{"compound": "amorphous HfO2 with 6.7 OH per nm²", "system": "reaction O-[C3H9Si]* + HfI4 → O-HfI3* + [C3H9Si]I at a full inhibitor layer of (dimethylamino)trimethylsilane (bound by SiMe3(NMe2) + H* → SiC3H9* + C2H7N; 2.5 per nm²), 1.19 nm² cell, gas at 10 Pa", "method": "transition-state theory on ωB97M-V//r2SCAN+rVV10", "remark": "not checked against measurements; one patch of a glass that a learned potential made; with estimated vibrations", "log10 of the net rate per site in s⁻¹, ignoring competing reactions (150 °C)": -15.1, "log10 of the net rate per site in s⁻¹, ignoring competing reactions (250 °C)": -10.1, "log10 of the net rate per site in s⁻¹, ignoring competing reactions (350 °C)": -8.6}
{"compound": "TiN (100), bare", "system": "reaction [C5H7O2]* + Ru(EtCp)(NC4H4) → EtCp* + [C5H7O2]Ru(NC4H4)* (Ru(EtCp)(NC4H4) = (ethylcyclopentadienyl)(pyrrolyl)ruthenium) at a full inhibitor layer of acetylacetone (enol) (bound by Hacac → C5H7O2* + ½ H2; 3.4 per nm²), surface cell area 1.78 nm², p = 10 Pa", "method": "transition-state theory on optB88-vdW//r2SCAN+rVV10", "remark": "not checked against measurements; from a constrained structure, not a true saddle; its electronic state is in doubt; the final products' energy is unknown; with estimated vibrations", "log10 of the net rate per site in s⁻¹, ignoring competing reactions (150 °C)": -73.1, "log10 of the net rate per site in s⁻¹, ignoring competing reactions (250 °C)": -59.4, "log10 of the net rate per site in s⁻¹, ignoring competing reactions (350 °C)": -50.0}
{"compound": "wz-CoO(0001) with 5.7 bridging OH nm⁻², as a model of the native oxide on cobalt", "system": "reaction O-H* + Hf(NMe2)4 → O-Hf(NMe2)3* + HNMe2 (Hf(NMe2)4 = tetrakis(dimethylamido)hafnium) at a full inhibitor layer of 3-hexyne (bound by hexyne + H* → C6H11*; 2.8 per nm²), surface cell area 1.40 nm², p = 10 Pa", "method": "transition-state theory on optB88-vdW//r2SCAN+rVV10", "remark": "not checked against measurements; from a constrained structure, not a true saddle; the final products' energy is unknown; this method nearly closes the oxide's gap; with estimated vibrations", "log10 of the net rate per site in s⁻¹, ignoring competing reactions (150 °C)": -45.4, "log10 of the net rate per site in s⁻¹, ignoring competing reactions (250 °C)": -37.7, "log10 of the net rate per site in s⁻¹, ignoring competing reactions (350 °C)": -32.5}
{"compound": "bare Ru(0001)", "system": "reaction Ru(tmm)(CO)3 → C7H5O3Ru* + H* (by C-H scission; Ru(tmm)(CO)3 = tricarbonyl(trimethylenemethane)ruthenium) at a full inhibitor layer of 1-hexene (bound by BuCHCH2 → C6H11* + ½ H2; 4.4 per nm²), 1.57 nm² cell, gas at 10 Pa", "method": "transition-state theory on r2SCAN+rVV10", "remark": "not checked against measurements; an unconfirmed saddle; assumes that the H is carried off; the inhibitors move aside, over an unknown barrier; with estimated vibrations", "log10 of the net rate per site in s⁻¹, ignoring competing reactions (150 °C)": -19.4, "log10 of the net rate per site in s⁻¹, ignoring competing reactions (250 °C)": -15.9, "log10 of the net rate per site in s⁻¹, ignoring competing reactions (350 °C)": -13.5}
{"compound": "hydroxylated monoclinic ZrO2(-111), with 4.5 bridging OH per nm²", "system": "reaction C2H5O* + H2O → EtOH + OH* at a full inhibitor layer of ethanol (bound by EtOH + OH* → C2H5O* + H2O; 4.5 per nm²), 1.33 nm² cell, gas at 10 Pa", "method": "transition-state theory on HSE06-D3(BJ)//r2SCAN+rVV10", "remark": "r2SCAN+rVV10 missed its lab check on layers' densities and losses; a lower path may exist; other bonds change too", "log10 of the net rate per site in s⁻¹, ignoring competing reactions (150 °C)": 0.7, "log10 of the net rate per site in s⁻¹, ignoring competing reactions (250 °C)": 2.4, "log10 of the net rate per site in s⁻¹, ignoring competing reactions (350 °C)": 2.8, "log10 of the net rate per site in s⁻¹, ignoring competing reactions (450 °C)": 2.8}
{"compound": "pristine W(110)", "system": "reaction Hf(NMe2)4 → C8H23HfN4* + H* (by C-H scission; Hf(NMe2)4 = tetrakis(dimethylamido)hafnium) at a full inhibitor layer of benzenethiol (bound by PhSH → C6H5S* + ½ H2; 2.0 per nm²), less one molecule per cell,, surface cell area 1.48 nm², p = 10 Pa", "method": "transition-state theory on optB88-vdW//r2SCAN+rVV10", "remark": "not checked against measurements; assumes that the H is carried off; with estimated vibrations", "log10 of the net rate per site in s⁻¹, ignoring competing reactions (150 °C)": 4.1, "log10 of the net rate per site in s⁻¹, ignoring competing reactions (250 °C)": 4.1, "log10 of the net rate per site in s⁻¹, ignoring competing reactions (350 °C)": 4.0}
{"compound": "amorphous MoO3 with 4.1 × 10¹⁴ OH/cm² (model of Mo native oxide)", "system": "reaction O-[C4H12NSi]* + MoO2Cl2 → O-MoOCl2(O[C4H12NSi])* at a full inhibitor layer of bis(dimethylamino)dimethylsilane (bound by SiMe2(NMe2)2 + H* → SiC4H12N* + C2H7N; 2.0 per nm²), surface cell area 1.46 nm², p = 10 Pa", "method": "transition-state theory on r2SCAN+rVV10", "remark": "not checked against measurements; one patch of a glass that a learned potential made; the product can fall back, so it assumes a further step that takes 1 s; with estimated vibrations", "log10 of the net rate per site in s⁻¹, ignoring competing reactions (250 °C)": -9.6, "log10 of the net rate per site in s⁻¹, ignoring competing reactions (400 °C)": -10.0, "log10 of the net rate per site in s⁻¹, ignoring competing reactions (550 °C)": -10.8}
{"compound": "pristine Mo(110)", "system": "reaction Ru(acac)2(CO)2 → Ru(acac)(CO)2* + acac* (Ru(acac)2(CO)2 = bis(acetylacetonato)dicarbonylruthenium), surface cell area 1.54 nm², p = 10 Pa", "method": "transition-state theory on optB88-vdW//r2SCAN+rVV10", "remark": "r2SCAN+rVV10 missed its lab check on sticking probabilities; a higher saddle may lie on the way; a lower path may exist; a structure isn't fully relaxed; an unconfirmed saddle; the adsorbed molecule has a nearly broken bond; the saddle may be that of another motion; with estimated vibrations", "log10 of the net rate per site in s⁻¹, ignoring competing reactions (150 °C)": 4.1, "log10 of the net rate per site in s⁻¹, ignoring competing reactions (250 °C)": 4.1, "log10 of the net rate per site in s⁻¹, ignoring competing reactions (350 °C)": 4.0, "log10 of the net rate per site in s⁻¹, ignoring competing reactions (450 °C)": 3.9}
{"compound": "(2×1)-reconstructed Si0.5Ge0.5(100) with each dimer atom capped by one H", "system": "reaction Ge-H* + Ru(dmbd)(CO)3 → Ge-Ru(CO)3(dmbd·H)* (Ru(dmbd)(CO)3 = tricarbonyl(2,3-dimethylbutadiene)ruthenium), surface cell area 1.22 nm², p = 10 Pa", "method": "transition-state theory on optB88-vdW//r2SCAN+rVV10", "remark": "r2SCAN+rVV10 missed its lab check on sticking probabilities; one random arrangement of the alloy; the product can fall back, so it assumes a further step that takes 1 s; the saddle may be that of another motion", "log10 of the net rate per site in s⁻¹, ignoring competing reactions (150 °C)": -8.9, "log10 of the net rate per site in s⁻¹, ignoring competing reactions (250 °C)": -9.2, "log10 of the net rate per site in s⁻¹, ignoring competing reactions (350 °C)": -9.9, "log10 of the net rate per site in s⁻¹, ignoring competing reactions (450 °C)": -10.4}
{"compound": "amorphous SiO2 with 4.1×10¹⁴ OH/cm²", "system": "reaction O-H* + Ru(EtCp)2 → O-Ru(EtCp)* + EtCpH (Ru(EtCp)2 = bis(ethylcyclopentadienyl)ruthenium) at a full inhibitor layer of (dimethylamino)dimethyl(octyl)silane (bound by SiMe2(nOct)(NMe2) + H* → SiC10H23* + C2H7N; 2.8 per nm²), less one molecule per cell,, surface cell area 1.45 nm², p = 10 Pa", "method": "transition-state theory on HSE06-D3(BJ)//r2SCAN+rVV10", "remark": "not checked against measurements; an unconfirmed saddle; one patch of a glass that a learned potential made; the reference layer relaxed to a lower form; the separated products may be too high; the slab has a lower form; with estimated vibrations", "log10 of the net rate per site in s⁻¹, ignoring competing reactions (150 °C)": -21.9, "log10 of the net rate per site in s⁻¹, ignoring competing reactions (250 °C)": -18.3, "log10 of the net rate per site in s⁻¹, ignoring competing reactions (350 °C)": -15.9}
{"compound": "Si(110), with one H on each top Si atom", "system": "reaction MoOCl4 → MoOCl3* + Cl* (opening one of the surface's Si-Si bonds), 1.25 nm² cell, gas at 10 Pa", "method": "transition-state theory on optB88-vdW//r2SCAN+rVV10", "remark": "r2SCAN+rVV10 missed its lab check on sticking probabilities; a higher saddle may lie on the way; a spin crossing wasn't calculated; a structure isn't fully relaxed; an approximate top, which may be no true saddle; an electron probably moves on adsorption; its electronic state is in doubt; the path runs on past a lower product; the product can fall back, so it assumes a further step that takes 1 s", "log10 of the net rate per site in s⁻¹, ignoring competing reactions (150 °C)": -17.4, "log10 of the net rate per site in s⁻¹, ignoring competing reactions (250 °C)": -16.5, "log10 of the net rate per site in s⁻¹, ignoring competing reactions (350 °C)": -15.9, "log10 of the net rate per site in s⁻¹, ignoring competing reactions (450 °C)": -15.4}
{"compound": "clean NiSi(010) facet (space group No. 62 in the Pnma setting, shortest lattice vector b)", "system": "reaction [C4H9S]* + MoCl5 → Cl* + [C4H9S]MoCl4 at a full inhibitor layer of butanethiol (bound by BuSH → C4H9S* + H*; 4.4 per nm²), surface cell area 1.13 nm², p = 10 Pa", "method": "transition-state theory on rev-vdW-DF2//r2SCAN+rVV10", "remark": "not checked against measurements; each molecule is taken to wait as the bound ion; from a constrained structure, not a true saddle; other bonds change too; the adsorbed precursor is ionized, so this holds only at about one per cell; the products lie above the transition state; the slab has a lower form; with estimated vibrations", "log10 of the net rate per site in s⁻¹, ignoring competing reactions (250 °C)": -2.0, "log10 of the net rate per site in s⁻¹, ignoring competing reactions (400 °C)": -1.7, "log10 of the net rate per site in s⁻¹, ignoring competing reactions (550 °C)": -1.4}
{"compound": "La2O3(0001) (hexagonal, hydroxylated, 10.0 OH/nm²)", "system": "reaction O-H* + Hf(NMe2)4 → O-Hf(NMe2)3* + HNMe2 (Hf(NMe2)4 = tetrakis(dimethylamido)hafnium) at a full inhibitor layer of butanethiol (bound by BuSH + OH* → C4H9S* + H2O; 5.8 per nm²), less one molecule per cell,, surface cell area 1.20 nm², p = 10 Pa", "method": "transition-state theory on r2SCAN+rVV10", "remark": "not checked against measurements; from a constrained structure, not a true saddle; the final products' energy is unknown; the slab has a lower form; the surface has many forms, and lower ones may exist; with estimated vibrations", "log10 of the net rate per site in s⁻¹, ignoring competing reactions (150 °C)": -58.2, "log10 of the net rate per site in s⁻¹, ignoring competing reactions (250 °C)": -48.6, "log10 of the net rate per site in s⁻¹, ignoring competing reactions (350 °C)": -42.1}
{"compound": "amorphous Al2O3 with 7.2 OH per nm² after RuCp2 chemisorption by O-H* + RuCp2 → O-Ru(C5H5)* + CpH", "system": "reaction Ru(C5H5)* + H2 → RuH(C5H5)* + H* (with that H on an atom that held the fragment), surface cell area 1.11 nm², p = 10 Pa", "method": "transition-state theory on r2SCAN+rVV10", "remark": "not checked against measurements; a bond of the adsorbed molecule is much longer than in the gas; one patch of a glass that a learned potential made; the product can fall back, so it assumes a further step that takes 1 s; the slab has a lower form", "log10 of the net rate per site in s⁻¹, ignoring competing reactions (150 °C)": -14.1, "log10 of the net rate per site in s⁻¹, ignoring competing reactions (250 °C)": -13.4, "log10 of the net rate per site in s⁻¹, ignoring competing reactions (350 °C)": -13.0, "log10 of the net rate per site in s⁻¹, ignoring competing reactions (450 °C)": -12.7}
{"compound": "pristine Cu(100)", "system": "reaction Ru(EtCp)2 → C14H17Ru* + H* (by C-H scission; Ru(EtCp)2 = bis(ethylcyclopentadienyl)ruthenium) at a full inhibitor layer of aniline (bound by aniline → C6H6N* + ½ H2; 3.9 per nm²), surface cell area 1.01 nm², p = 10 Pa", "method": "transition-state theory on r2SCAN+rVV10", "remark": "not checked against measurements; assumes that the H is carried off; crowded by its periodic images; with estimated vibrations", "log10 of the net rate per site in s⁻¹, ignoring competing reactions (150 °C)": -23.3, "log10 of the net rate per site in s⁻¹, ignoring competing reactions (250 °C)": -19.0, "log10 of the net rate per site in s⁻¹, ignoring competing reactions (350 °C)": -16.1}
{"compound": "hydroxylated rutile SnO2(110) surface, terminal OH density 4.7 nm⁻² and bridging OH density 4.7 nm⁻²", "system": "reaction Ru(tmm)(CO)3 → Ru(tmm)(CO)2* + CO (Ru(tmm)(CO)3 = tricarbonyl(trimethylenemethane)ruthenium), surface cell area 1.29 nm², p = 10 Pa", "method": "transition-state theory on HSE06-D3(BJ)//r2SCAN+rVV10", "remark": "r2SCAN+rVV10 missed its lab check on sticking probabilities; sensitive to the slab's thickness; with estimated vibrations", "log10 of the net rate per site in s⁻¹, ignoring competing reactions (150 °C)": -13.2, "log10 of the net rate per site in s⁻¹, ignoring competing reactions (250 °C)": -10.6, "log10 of the net rate per site in s⁻¹, ignoring competing reactions (350 °C)": -8.9, "log10 of the net rate per site in s⁻¹, ignoring competing reactions (450 °C)": -7.6}
{"compound": "bare cubic TaN(100), distorted", "system": "reaction [C2H5O]* + Hf(NMe2)4 → NMe2* + [C2H5O]Hf(NMe2)3 (Hf(NMe2)4 = tetrakis(dimethylamido)hafnium) at a full inhibitor layer of ethanol (bound by EtOH → C2H5O* + ½ H2; 7.8 per nm²), 1.54 nm² cell, gas at 10 Pa", "method": "transition-state theory on r2SCAN+rVV10", "remark": "not checked against measurements; a structure isn't fully relaxed; a surface atom is drawn up, over an unknown barrier; from a constrained structure, not a true saddle; its electronic state is in doubt; the final products' energy is unknown; the ideal slab's distortion is peculiar to this cell; with estimated vibrations", "log10 of the net rate per site in s⁻¹, ignoring competing reactions (150 °C)": -49.7, "log10 of the net rate per site in s⁻¹, ignoring competing reactions (250 °C)": -41.9, "log10 of the net rate per site in s⁻¹, ignoring competing reactions (350 °C)": -36.5}